Calculated properties

When KTlSn2O3 (P213, cubic) is calculated with r2SCAN, the crystallographic density Dx is 5.81 g/cc and the atomisation energy per atom is 3.87 eV atom⁻¹.
We ran r2SCAN+rVV10 on Bi2S (P-3m1, trigonal) and found that its crystallographic density Dx is 8.28 g/cc, its energy relative to competing phases is 49 meV per atom, its atomisation energy per atom is 2.93 eV atom⁻¹ and its DOS at the Fermi level is 0.10 per eV per atom.
When Mo2GaB2 (Pmmn, orthorhombic) is calculated with r2SCAN, the calculated electronic band gap is 0.00 eV.
We ran a learned potential on Heusler Fe2TiAl (pair: Al Fe) and found that its ML-potential energy change for the most favourable interchange of two atoms (ML-relaxed cells, not DFT-relaxed) is 1.22 eV and its E(lowest other ordering) − E(crystal) from an ML potential (ML-relaxed cells without DFT relaxation, smallest cells only unless clearly negative in another) is 212 meV per atom.
When Al2Te2Se (Cc, monoclinic) is calculated with r2SCAN+rVV10, the heat of formation is -0.68 eV atom⁻¹.
When MoAlSi (C2, monoclinic) is calculated with r2SCAN, the incompressibility is 189 GPa.
When Ag2CdGeS4 (I-4, tetragonal) is calculated with HSE06, the calculated electronic band gap is 1.97 eV. When Ag2CdGeS4 (orthorhombic, Pna2_1, Pna21) is measured, the band gap is 2.32 eV.
When Cd2Al2C (R-3m) is calculated with r2SCAN, the heat of formation is 0.00 eV atom⁻¹.
We ran PBEsol on Sr2Pt6Sn (Fm-3m) and found that its magnetic moment per atom is 0.00 μB per atom.
We ran r2SCAN+U+rVV10 on CuMgTeSe3O10 (P-1, triclinic) and found that its magnetic moment per atom is 0.00 μB per atom.
When Cs2Li5Sb2 (P-3m1, trigonal) is calculated with r2SCAN+rVV10, the crystallographic density Dx is 3.16 g/cc, the energy relative to competing phases is 52 meV per atom, the atomisation energy per atom is 2.28 eV atom⁻¹ and the DOS at the Fermi level is 0.16 per eV per atom.
We ran r2SCAN on Y4ON3 (I4/mmm, tetragonal) and found that its volume is 14.4 Å3/atom.
We ran RPBE on the (010) surface of YPd5Hg4 (Cmmm, orthorhombic) (slab: large) and found that its DFT (RPBE) adsorption energy for O* is 2.31 eV.
We ran HSEsol on Ag16Cd7PdGe8S32 (P1, triclinic) and found that its heat of formation is -0.42 eV atom⁻¹.
We ran PBE0 on La2HfSi2O8F2 (P-1) and found that its calculated minimum direct energy gap is 7.68 eV, its crystallographic density Dx is 4.84 g/cc and its energy relative to competing phases is 53 meV per atom.
We ran band alignment (HSE06, as a correction to r2SCAN+rVV10) on the (0001) surface of LiMgGeS3 (P-31m, trigonal) (against: water) and found that its HSE06 driving force for photocatalytic H₂ evolution at pH 7 is 2.53 eV, its OER driving force of photogenerated holes at pH 7 from HSE06 is -0.56 eV and its HSE06 limiting driving force for water splitting at pH 7 on the most stable surface is -0.56 eV.
We ran HSE06 on Cs3SbO3 (P213) and found that its calculated minimum direct energy gap is 4.29 eV.
We ran r2SCAN+rVV10 on Zr5Bi3 (P63/mcm, hexagonal) (remark: the magnetic order is undecided) and found that its maximum local moment m_max is 0.25 μ_B, its μ_0M_s is 0.08 T, its abs((N_↑ − N_↓)/(N_↑ + N_↓)) at EF is 19 % and its energy gain of the FM state over the most stable alternative spin configuration is 4 meV per magnetic atom.
We ran r2SCAN+rVV10 on CaCdPd2Sn4O12 (Pmmm) and found that its incompressibility is 183 GPa.
When the (0001) surface of BaLa2O4 (P3m1, trigonal) is calculated with r2SCAN+rVV10, the surface energy γ is 0.54 J/m^2.
When ordered KHf0.75Ti2.25N4 (Pm, monoclinic) (compare: mixture) is calculated with RPBE against the same mixture relaxed again, the RPBE energy relative to the mixture of competing phases is 69 meV per atom.
When CsBa6Ti3Ru2O18 (P-3m1) (face: (0 0 1)) is calculated with r2SCAN+rVV10, the Wulff area fraction of the main facet family is 52 %, the elongation ratio of the Wulff shape is 1 and the {0001} Wulff area fraction is 52 %.
When Hf3Pd2Te (I4/mmm, tetragonal) is calculated with r2SCAN (remark: the magnetic order is undecided), the magnetic moment per atom is 0.00 μB per atom.
When PrPaO4 (R-3m, rhombohedral) is calculated with HSE06 (remark: 4f levels left out), the calculated electronic band gap is 4.97 eV.